Q: What does RPBE + defect scattering theory give for interstitial N next to a vacancy of Al in Pt2Al3 (space group P-3m1) (vacancy on the 1a Al site) (remark: not checked against measurements; only metastable, as the same atoms are lower as a pair)?
A: The residual resistivity in the dilute limit (averaged over directions) is 50.8 μΩ cm per at.%.

Task: estimate the RPBE + defect scattering theory result for the rearranged defect that began as C on Ir's site in Al3Ir (space group P63/mmc) (remark: not checked against measurements; the lattice has imaginary phonons in one or more functionals; may not be converged with the cell's size; a host atom left its site as it relaxed; may depend on the cell's size).
Answer: residual resistivity in the dilute limit (averaged over directions) 93.2 μΩ cm per at.%